Ni2S [C2/c] / r²SCAN / average interband ε₂ between 800 and 2500 nm: 33
PtBaAs₂ [Cmcm] / r²SCAN / average interband ε₂ between 800 and 2500 nm: 24
Rh₄SrGe₆ [I4̄2m] / r²SCAN / average interband ε₂ between 800 and 2500 nm: 15
ZnPtTi₂ [I4/mmm] / r²SCAN / average interband ε₂ between 800 and 2500 nm: 36
Mg2GaAl [P21/m] / r²SCAN / average interband ε₂ between 800 and 2500 nm: 10
MgSi [P21/m] / r²SCAN / average interband ε₂ between 800 and 2500 nm: 8.3
Ni₃ScSr₂As₄ [P4̄m2] / r²SCAN / average interband ε₂ between 800 and 2500 nm: 16
RuAl14 [P42/mnm] / r²SCAN / average interband ε₂ between 800 and 2500 nm: 117
Ni4Ag2Si7 [C2/m] / r²SCAN / average interband ε₂ between 800 and 2500 nm: 31
Ir₄CrV₃ [Cmmm] / r²SCAN / average interband ε₂ between 800 and 2500 nm: 49
CrTaB₂ [Amm2] / r²SCAN / average interband ε₂ between 800 and 2500 nm: 29
Sn₂PtMg₂ [C2/m] / r²SCAN / average interband ε₂ between 800 and 2500 nm: 26
Al₃Y₂Ge₂ [C2/m] / r²SCAN / average interband ε₂ between 800 and 2500 nm: 35
AgYAs₂ [Pnma] / r²SCAN / average interband ε₂ between 800 and 2500 nm: 16
La10Ge4N3 [I4/mmm] / r²SCAN / average interband ε₂ between 800 and 2500 nm: 19
Pd₂La₃Ge₄ [C2/m] / r²SCAN / average interband ε₂ between 800 and 2500 nm: 28